Calculated properties

Crystal	System	Functional	Remark	Electric quadrupole interaction constant C_Q(⁶⁷Zn) [MHz]
amorphous InGaZnO4	Zn atom (bonded to 4 O; 3.65 Å from the defect) at an O vacancy (charge +2; the missing O was bonded to 1 In, 1 Ga and 1 Zn; nearest metals Zn at 2.3 Å, In at 2.6 Å, Ga at 2.7 Å, Zn at 3.2 Å and In at 3.4 Å)	LAK on r²SCAN geometries	such values missed their lab check; a learned potential made the glass	16.2